Calculated properties

Within HSE06 hybrid DFT, C on Si's site near the interface of SiO2 on the polar faces of 4H-SiC (model 3) (0.8 Å into the 4H-SiC from interface 1, the Si face, (0001), of 4H-SiC against SiO2, at a site bonded to 3 C + 1 O) (remark: one site in one model; this method missed its lab check) is found to have a Fermi contact term of the C-13 hyperfine interaction on the highest-spin-density atom, charge state -1 of 121.1 MHz.